Within PBEsol, the band of the rock of CH3 bonded to Si (the highest in wavenumber of 3 such; 3 modes per cell) at the reacting site after the step N-H* + SiMe3(NMe2) → N-SiMe3* + HNMe2 on GaN(10-10), with one NH2 on each top Ga and one H on each top N (1.0 nm² cell) (remark: another conformer than in r2SCAN+rVV10; the product may have lower forms) is found to have a harmonic freq. (intensity-weighted avg.) of 815 cm⁻¹.
The band of the skeletal bend at W bonded to five F and O (mixed with the torsion of OH bonded to Si; one mode per cell) at the reacting site after the step O-SiMe3* + WF6 → O-WF5* + SiMe3F (earlier: SiMe3(NMe2) binds at O-H and loses NMe2 as HNMe2) on α-cristobalite SiO2(101) with 4.9 single silanols per nm² (1.6 nm² cell) was studied in r²SCAN+rVV10 (remark: such values missed their lab check in r2SCAN+rVV10; the product may have lower forms; less sure, as it couples to atoms that were held), where its harmonic frequency equals 307 cm⁻¹.
Within HSE06 at r²SCAN's lattice, N_Se in zinc-blende ZnSe [F-43m] (charge -1, Td symmetry, local vibrational mode: the only one, 3-fold degenerate) is found to have a harmonic vibrational frequency (64-site supercell, single k-point) of 553 cm⁻¹.
The band of the O-H stretch of OH bonded to two Al (one mode per cell) at the reacting site after the step O-SiMe3* + Al2Me6 → O-Al2Me5* + SiMe4 (earlier: SiMe3(NMe2) binds at O-H and loses NMe2 as HNMe2) on α-Al2O3(0001) (hydroxylated, bridging OH: 15.3 nm⁻²) (lateral cell size 1.4 nm²) was studied in PBEsol (remark: such values missed their lab check in r2SCAN+rVV10; the product may have lower forms), where its harmonic frequency equals 3755 cm⁻¹.
Within rev-vdW-DF2, the band of the rock of CH3 bonded to Si (the 2nd highest in wavenumber of 3 such; one mode per cell) at the reacting site after the step SiMe2(NMe2)2 → SiMe2(NMe2)* + NMe2* on clean monoclinic HfO2(-111) surface (lateral cell size 1.3 nm²) (remark: such values missed their lab check in r2SCAN+rVV10; the product may have lower forms) is found to have a harmonic frequency of 727 cm⁻¹.
The band of the Ge-H stretch of GeH bonded to Ge and two Si (one mode per cell) at the reacting site after the step O-H* + SiMe3(NMe2) → O-SiMe3* + HNMe2 on Si0.5Ge0.5(100) surface with OH on the dimer Si and H on the dimer Ge, in a zigzag pattern along each row (lateral cell size 1.2 nm²) was studied in PBEsol (remark: one random arrangement of the alloy; the product may have lower forms), where its harmonic frequency equals 1997 cm⁻¹.
O_S in molybdenite (molybdenum disulfide) [P63/mmc] (2H polytype, at the measured lattice, charge 0, C3v symmetry, local vibrational mode: the 2nd highest of 3, 2-fold degenerate) was studied in HSE06 (remark: may lie within the host's longitudinal optical band), where its harmonic vibrational frequency equals 498 cm⁻¹.
The band of the symmetric N-H stretch of NH2 bonded to two Rh (2 modes per cell) at the reacting site after the step N2H4 → NH2* + NH2* (N2H4 dissociates at its N-N bond) on bare Rh(111) (1.0 nm² cell) was studied in rev-vdW-DF2 (remark: such values missed their lab check in r2SCAN+rVV10; the product may have lower forms), where its harmonic freq. (intensity-weighted avg.) equals 3295 cm⁻¹.
Within PBEsol, the band of the Ge-H stretch of GeH bonded to B and two Ge (one mode per cell) at the reacting site after the step BH3(g) → BH2* + H* (at the two atoms of one dimer (bare Ge and bare Ge)) on clean Ge(001)-2×1 (2.6 nm² cell) (remark: other bonds also changed, which the equation doesn't show; the product may have lower forms) is found to have a harmonic frequency of 1924 cm⁻¹.
Within PBEsol, the band of the antisymmetric N-H stretch of weakly hydrogen-bonded NH2 bonded to Hf and Si (the higher in wavenumber of 2 such; one mode per cell) at the reacting site after the step N-H* + N-HfCl3* → (N)2HfCl2* + HCl (earlier: HfCl4 binds at N-H and loses Cl as HCl) on β-Si3N4(0001) surface terminated with 6.0 NH2 and 6.0 NH per nm² (lateral cell size 1.5 nm²) (remark: such values missed their lab check in r2SCAN+rVV10; another conformer than in r2SCAN+rVV10; the product may have lower forms) is found to have a harmonic frequency of 3438 cm⁻¹.
The band of the umbrella of CH3 bonded to Pt (the lower in wavenumber of 2 such; 2 modes per cell) at the reacting site after the step Pt(MeCp)Me3 → C9H15Pt* + H* (Pt(MeCp)Me3 dissociates at a C-H bond of the ring's methyl) on Ru(0001), with a quarter layer of O in hcp hollows (2×2) (1.0 nm² cell) was studied in rev-vdW-DF2 (remark: such values missed their lab check in r2SCAN+rVV10; the product may have lower forms), where its harmonic freq. (intensity-weighted avg.) equals 1203 cm⁻¹.
B on Al's site next to Hf on Al's site in wurtzite AlN [P63mc] (charge +1, C1 symmetry, local vibrational mode: the highest of 2, mainly a stretch of N-B, in a phonon gap) was studied in HSE06 at r²SCAN's lattice (remark: its lab check passed, but had no case like this), where its harmonic vibrational frequency equals 615 cm⁻¹.
The band of the umbrella of CH3 bonded to C (one mode per cell) at the reacting site before the step Et* + H* → C2H6 (earlier: C2H6 dissociates at a bond to H) on Ir(111) with no preadsorbed species (lateral cell size 1.0 nm²) was studied in PBEsol (remark: such values missed their lab check in r2SCAN+rVV10), where its harmonic frequency equals 1306 cm⁻¹.
The band of the torsion of OH bonded to Zr (mixed with the bend of OH bonded to Hf and Zr; one mode per cell) at the reacting site after the step O-HfCl3* + H2O → O-HfCl2(OH)* + HCl (earlier: HfCl4 binds at O-H and loses Cl as HCl) on hydroxylated m-ZrO2(-111) with 4.5 bridging OH/nm² (lateral cell size 1.3 nm²) was studied in PBEsol (remark: such values missed their lab check in r2SCAN+rVV10; the product may have lower forms), where its harmonic frequency equals 569 cm⁻¹.
The band of the umbrella of CH3 bonded to Al (one mode per cell) at the reacting site after the step O-H* + O-AlMe2* → (O)2AlMe* + CH4 (earlier: AlMe3 monomer binds at O-H and loses Me as CH4) on amorphous InGaZnO4 with a surface OH density of 6.9 nm⁻² (lateral cell size 1.2 nm²) was studied in PBEsol (remark: such values missed their lab check in r2SCAN+rVV10; one small patch, and a learned potential made the glass; another conformer than in r2SCAN+rVV10; the product may have lower forms), where its harmonic frequency equals 1159 cm⁻¹.
The band of the symmetric W-O stretch of O bonded to three W (one mode per cell) at the reacting site after the step MoO2Cl2 → MoOCl2* + O* on W(110) with no preadsorbed species (lateral cell size 1.1 nm²) was studied in r²SCAN+rVV10 (remark: such values missed their lab check in r2SCAN+rVV10; the product may have lower forms), where its harmonic frequency equals 556 cm⁻¹.
The band of the twist of GeH2 bonded to two Ge (one mode per cell) at the reacting site after the step Ge2H6(g) → Ge2H5* + H* (at the two atoms of one dimer (bare Si and bare Ge)) on (001) face of silicon (2×1 structure, rest of the surface covered with H) (lateral cell size 2.4 nm²) was studied in PBEsol (remark: the product may have lower forms), where its harmonic frequency equals 599 cm⁻¹.
Within rev-vdW-DF2, the band of the up-and-down vibration of H bonded to three Mo (mixed with the in-plane vibration of H bonded to three Mo; one mode per cell) at the reacting site after the step OH* → O* + H* (earlier: OH is adsorbed alone) on Mo(110) with no preadsorbed species (lateral cell size 1.1 nm²) (remark: such values missed their lab check in r2SCAN+rVV10; the product may have lower forms) is found to have a harmonic frequency of 1159 cm⁻¹.
Within RPBE at r²SCAN's lattice, an O_As-O_As pair in cubic gallium arsenide (charge +2, C2v symmetry, local vibrational mode: the highest of 6, shared by the defect's O and O) is found to have a harmonic vibrational frequency (64-site supercell, single k-point) of 411 cm⁻¹.
N on O's site next to Sc on Hf's site in HfZrO4 [Pc] (polar orthorhombic phase, Hf and Zr in alternate (001) planes, charge +3, at a 3-fold site of O, C1 symmetry, local vibrational mode: the 2nd highest of 2, an asymmetric O-N-O stretch) was studied in PBEsol at r²SCAN's lattice (remark: its lab check passed, but had no case like this), where its harmonic vibrational frequency equals 927 cm⁻¹.
Within RPBE at r²SCAN's lattice, a V_Y-H_i pair in C-type yttrium oxide (charge -2, C1 symmetry, local vibrational mode: the 3rd highest of 3 found about its light atoms, a bend or wag of H across its bond to O) (remark: its lab check passed, but had no case like this) is found to have a harmonic vibrational frequency of 657 cm⁻¹.